[WC] β-Ge3N4 (space group P63/m), (0001) surface, 7.8 Å film: ionization potential = 5.97 eV
[DFT-LDA] Pt4S4TeSe3, gallium dopant on a platinum site (next to 3 S and 3 Se) in a sheet, dopant: Ga, 25% (remark: doubtful): work function = 6.34 eV
[PET-MAD-S 1.6 (machine-learned potential)] Mo, (110) facet, slab thickness = 4.5 Å: surface formation energy = 2.83 J m⁻² [observed: Mo (Im-3m): mean surface energy = 2.6 J/m²]
[HSEsol] TiWN2 (space group No. 25): calculated E_LUMO − E_HOMO = 0.000 eV
[GGA-PBE] Li2GaInO4 (space group No. 20): effective mass of electrons = 0.38 m0
[GGA-PBE] TiGeO4 (space group No. 31) (remark: doubtful: it includes the strain energy of another functional's geometry): E_form = -2.29 eV per atom
[GGA-PBE] PdPtGeSi (space group No. 31): DOS within ~0.4 eV of EF = 0.270 states/eV per atom
[HSE] InGaAl4N6 (space group Cm) (remark: doubtful: it includes the strain energy of another functional's geometry): energy of mixing ΔE_mix (reference states: GaAl2N3 and InAl2N3, both in space group Cmc21) = 12.81 meV per atom
[GGA-PBE] TiVO4 (space group No. 7), (010) facet, slab thickness = 9.1 Å: CBM depth below vacuum = 5.27 eV
[rSCAN] GaAlPAs (space group No. 25), selenium dopant on a phosphorus site, dopant: Se, 12.5%: calculated largest energy gap near the Fermi level = 1.542 eV, calculated E_LUMO − E_HOMO = 0.000 eV
[vdW-DF-cx] L12 Pt3Fe (space group Pm-3m), (111) surface, 4.5 Å film (remark: not the ground state; doubtful: it includes the strain energy of another functional's geometry): surface formation energy = 2.27 J m⁻²
[r²SCAN] Mg3Cd2BeZn2S8 (space group No. 35): E_form = -1.19 eV per atom
[r²SCAN] TaPO (space group No. 14), (010) facet, slab thickness = 5.7 Å (remark: doubtful: it includes the strain energy of another functional's geometry): surface formation energy = 1.17 J m⁻²
[PET-OMat-S (machine-learned potential)] CoNi3H4 (space group Pm-3m): cell volume per atom = 6.4 Å3/atom
[GGA-PBEsol] GaAlB2N4 (space group No. 156), (11-20) facet, slab thickness = 4.3 Å: ionization potential = 5.02 eV
[GGA-PBE] Si3Sn (space group No. 115), neutral silicon-on-tin antisite defect, 32-atom simulation cell, +1.6% equibiaxial strain parallel to (001): average outward relaxation of the first-neighbor shell around the defect = -0.180 angstrom, maximum host-atom displacement = 0.180 angstrom
[HSEsol] Y3TlZnP4 (space group No. 215): calculated largest energy gap near the Fermi level = 1.454 eV, calculated E_LUMO − E_HOMO = 1.454 eV
[r²SCAN0] CdIn2Se4 (space group P-42m), Na substituting for Cd, under +1% of biaxial strain in the (001) plane, 1 in 4: calculated E_LUMO − E_HOMO = 0.000 eV
[GGA-PBE] SnGeSeTe (space group No. 160) (remark: doubtful: it includes the strain energy of another functional's geometry): E_form = -0.24 eV per atom
[r²SCAN+D4] Na2ThF6 (space group No. 189), (10-10) facet, slab thickness = 20.7 Å: ionization potential = 8.30 eV
[GGA-PBEsol] Sn3H, nanosheet, outermost H replaced by F (remark: doubtful: the k-points may have missed a band edge, or a crossing of bands): CBM depth below vacuum = 6.78 eV
[BLYP+D3(BJ)] CdI2, gallium dopant on a cadmium site in a sheet, substituted fraction x = 1/12 (remark: doubtful: it includes the strain energy of another functional's geometry): ΔE_sub = 0.78 eV
[GGA-PBE] CuTi2S4 (space group No. 141): lattice parameter a = 7.082 angstrom, lattice parameter c = 10.03 angstrom
[PET-OMAD-S (machine-learned potential)] Ir4Cd (space group R-3m), (10-11) surface, 4.7 Å film: surface formation energy = 2.28 J m⁻²